{"formula": "La₂Rh₂In₃", "sg": "C2/m, no. 12", "case": "Ga-for-In substitution (next to 2 In, 6 La and 4 Rh), 16.7% Ga substitution", "xc": "DFT (r2SCAN)", "electronic density of states near the Fermi level (within about 0.4 eV) [states/eV per atom]": 0.606}
{"formula": "Nb₃Zn", "sg": "Pm-3n, no. 223", "case": "neutral Zn on the Nb site, 32-site supercell", "xc": "HISS", "electronic density of states near the Fermi level (within about 0.4 eV) [states/eV per atom]": 0.830}